Calculated properties

formula	symmetry	system	theory	remark	result
BaRhIrSn2	P4/nmm	neutral Sn-on-Rh antisite, 30-atom cell	r²SCAN	-	mean density of states in a window of roughly ±0.4 eV centred on E$_{F}$ 0.607 states/eV per atom
Ta$_{3}$NbAs$_{4}$Se$_{4}$	C2	-	PBEsol	-	mean density of states in a window of roughly ±0.4 eV centred on E$_{F}$ 0.575 states/eV per atom; highest Γ-point phonon frequency of the simulation cell 290.9 1/cm
MgZrAuAg	F-43m	neutral Zr vacancy, 32-atom cell	r²SCAN	-	mean density of states in a window of roughly ±0.4 eV centred on E$_{F}$ 0.531 states/eV per atom
Sr5Ca2	C2/m	neutral O interstitial, 28-atom cell	mBEEF	-	mean density of states in a window of roughly ±0.4 eV centred on E$_{F}$ 1.050 states/eV per atom
HfZrC	P3m1	-	r²SCAN	-	mean density of states in a window of roughly ±0.4 eV centred on E$_{F}$ 0.691 states/eV per atom
La4AsTe3	R-3m	neutral La vacancy (next to 3 As and 3 Te), 32-atom cell	PBEsol	-	mean density of states in a window of roughly ±0.4 eV centred on E$_{F}$ 0.517 states/eV per atom
Ca$_{5}$Ir$_{3}$O$_{12}$	P$\bar{6}$2m	cobalt incorporated on the iridium sublattice, site fraction 1/6	PBEsol	doubtful: the cells may be in different spin or electronic states, so their differences needn't come from the stated change	mean density of states in a window of roughly ±0.4 eV centred on E$_{F}$ 0.434 states/eV per atom
CsCu$_{4}$S$_{3}$	P4/mmm	neutral cesium vacancy, 32-atom supercell	r²SCAN+SOC	-	mean density of states in a window of roughly ±0.4 eV centred on E$_{F}$ 0.562 states/eV per atom